Calculated properties

Task: estimate the r2SCAN result for Ba2La2Se5 (space group Cmcm).
Answer: B0 44 GPa

Q: What does PBEsol give for HfMoGe (space group Pnma)?
A: The B0 is 191 GPa.

Q: What does r2SCAN+rVV10 give for Bi6Cr2O15 (space group Ccc2)?
A: The B0 is 44 GPa.

Task: estimate the r2SCAN result for Ta2Nb3B6 (space group Cmmm).
Answer: B0 291 GPa

Q: What does r2SCAN give for Co8Ir (space group I4/mmm)?
A: The B0 is 213 GPa.

Task: estimate the r2SCAN result for Lu2Cu2Ag (space group P4/mbm).
Answer: B0 86 GPa

Q: What does r2SCAN give for IrSi64 (space group R-3m)?
A: The B0 is 97 GPa.

Q: What does r2SCAN give for Zn2SiO5 (space group Imm2)?
A: The B0 is 102 GPa.